| Compound | System | Method | Remark | Result |
|---|---|---|---|---|
| dissociation of adsorbed CH3CH into adsorbed CH2CH and H on Ru(10-15) | - | optB88-vdW//rev-vdW-DF2 | the same calculation in rev-vdW-DF2 missed its lab check | activation energy from the adsorbed reactant 0.34 eV |
| NiCl2(10-14) with an extra NiCl2 formula unit | reaction Ni* + 2 Cl* + CO(g) → NiCl2(CO)(g) at the added Ni atom (originally bonded to 4 Cl), cell area 1.44 nm² | HSE06-D3(BJ)//r2SCAN+rVV10 | not checked against measurements; another spin state is close in energy | ΔE_overall per atom removed 0.90 eV |
| wurtzite GaN alloyed with Lu at 33.3% of the cation sites | (0001) layer biaxially strained by -1%, one quasi-random Ga32Lu16N48 structure, one polar domain | DFT-PBEsol | not checked against measurements | piezoelectric constant e33 1.40 C/m²; piezoelectric constant e31 -0.57 C/m²; piezoelectric constant e15 -0.34 C/m²; effective e31 of a clamped film -1.29 C/m² |
| amorphous SiO2 with 4.1 OH/nm² | HfCl4 adsorbed on a full inhibitor layer of acetic acid (bound by AcOH + OH* → C2H3O2* + H2O; 3.4 per nm²), 1.45 nm² surface unit cell, gas-phase pressure of 10 Pa | transition-state theory on HSE06-D3(BJ)//r2SCAN+rVV10 | not checked against measurements; one patch of a glass that a learned potential made; the slab has a lower form; with estimated vibrations | log10 of the equilibrium site occupancy (fraction of sites) by the intact molecule at 250 °C, neglecting reactions -0.6 |
| one Ti atom on free-standing monolayer 1H-MoS2 with two neighbouring empty S columns | where it lands, in a periodic sheet of 77 atoms | HSE06+rVV10 on r2SCAN+rVV10 geometries | - | top filled electronic level, measured from the vacuum level on the side where the atom sits -5.87 eV; energy of the lowest unoccupied state referenced to the atom-side vacuum level -4.61 eV |
| gaseous Ti(MeCp)Cl3 | name: trichloro(methylcyclopentadienyl)titanium | ωB97M-V without VV10//ωB97X-D3(BJ) | not checked against measurements | mean static electronic polarisability 21.1 Å³ |
| adsorbed Cu cluster of size n = 5 on Mo(110) | lowest-energy isomer identified, without surface reaction | RPBE | the same calculation in r2SCAN+rVV10 missed its lab check | binding energy per atom relative to isolated adatoms (positive = bound) 0.18 eV; energy cost of splitting off one atom as an isolated adatom 0.27 eV; formation energy per atom with respect to bulk metal -0.09 eV; cluster binding energy per atom with respect to atoms in vacuum (> 0 if bound) 3.13 eV; splitting energy into 3-atom + 2-atom adsorbed clusters 0.38 eV |
| dissociation of adsorbed Al(CH3)3F into adsorbed Al(CH3)3 and F on W(110) | - | optB88-vdW//rev-vdW-DF2 | the same calculation in rev-vdW-DF2 missed its lab check; a pose with a barely broken bond is lower; only an estimate, as no saddle converged | activation energy from the adsorbed reactant 0.05 eV |
| gaseous Ir(CO)(NH3) | name: ammine(carbonyl)iridium | ωB97X-D3(BJ) | - | r(Ir-C) 1.818 Å; r(Ir-N) 2.155 Å; bond angle ∠(C–Ir–N) 180 deg |
| Cu2O(100) surface bearing 5.6 bridging OH groups per nm², representing the native oxide of copper | reaction O-H* + HfCp2Cl2 → O-Hf(C5H5)2Cl* + HCl (HfCp2Cl2 = dichlorobis(cyclopentadienyl)hafnium), 1.43 nm² surface unit cell, gas-phase pressure of 10 Pa | transition-state theory on r2SCAN+rVV10 | not checked against measurements | −k_B d ln k_des/d(1/T) of the gaseous product at 250 °C 0.34 eV; log10 of the prefactor of desorption of the gaseous product in s⁻¹ at 250 °C 15.5; lg(k_des/s⁻¹) for gaseous product desorption, T = 250 °C 12.2 |
| tetragonal (P42/nmc) Hf0.5Zr0.5O2 with Yb on 6.25% of the cation sites and compensating vacancies on 1.56% of the O sites | stress-free, one quasi-random Hf15Zr15Yb2O63 cell | hybrid DFT (HSE06) | not checked against measurements | mean optical dielectric constant 4.55 |
| La:ZrO2 in the antipolar Pbca phase, 12.5 cation% La, with compensating V_O on 3.12% of O sites | 0 GPa, Zr28La4O62 quasirandom supercell, single configuration | DFT-PBEsol | not checked against measurements | calculated electronic band gap (counting any defect levels) 3.59 eV |
| sapphire (alumina) | C atom occupying an O lattice site, charge 0, spin 1, about C2 symmetry, nucleus: O with 4 Al at 1.85 to 1.98 Å, 2.72 Å from the atom with the most spin, mean of 2 alike | r2SCAN on HSE06 geometries | - | ¹⁷O quadrupolar coupling constant C_Q 2.44 MHz; spin density integrated over the atom's Voronoi cell 0.033 electrons |
| the reaction Al(CH3CH(CH2)CH3)3Cl* → Al(CH3CH(CH2)CH3)2Cl* + CH3CH(CH2)CH3* on Al/Sc-terminated Al3Sc(111) | - | harmonic transition-state theory on RPBE//rev-vdW-DF2 | - | 200 °C forward rate constant, log10(k/s⁻¹) 4.3; 300 °C forward rate constant, log10(k/s⁻¹) 5.8; 400 °C forward rate constant, log10(k/s⁻¹) 6.9; log10 of the site-normalized backward rate constant in s⁻¹ at unit coverages, 300 °C 1.1 |
| electron-impact cracking of CHBr3 gas to CHBr2⁺ + Br + 2e⁻ | - | ωB97M-V//ωB97X-D3(BJ) | - | thermochemical threshold E_th(0 K) 10.54 eV |
| P–Nb pair (neutral atoms, isolated) | lowest state found, a positive value means Nb is the positive end of the dipole | scalar-relativistic r2SCAN | - | dipole moment μ at an interatomic distance of 1.8 Å 2.81 D; dipole moment μ at an interatomic distance of 2 Å 3.72 D |